Calculated properties

Pb0.733Y0.267Te (Fm-3m), random solid solution / r2SCAN+rVV10 (remark: The cell didn't keep the structure that is given, since its atoms moved up to 1.7 Å from their sites, so its values are those of a distorted form) / mean Pb–Te bond distance in the given structure: 3.33 Å / mean Y–Te bond distance in the given structure: 3.16 Å
Sr3Al2P4 (C2/c), C at the P position, site 8f at 0.16 0.08 0.58 / r2SCAN with HSE06 band edges / number of unpaired electrons in the +2 charge state: 1 / number of unpaired electrons in the +1 charge state: 0.00 / number of unpaired electrons in the 0 charge state: 1 / number of unpaired electrons in the -1 charge state: 0.00
In1.5Lu0.5O3 (Ia-3), random alloy / r2SCAN / ΔH_mix: 18.6 meV/atom / symmetric Margules parameter W: 0.248 eV per shared site / ρ: 7.67 g/cm^3 / excess volume relative to Vegard's law: 0.3 %
Cr4GeTe8 (F-43m), (111) surface, ending in half a plane of Cr over Ge / r2SCAN+rVV10 / work function φ: 4.6 eV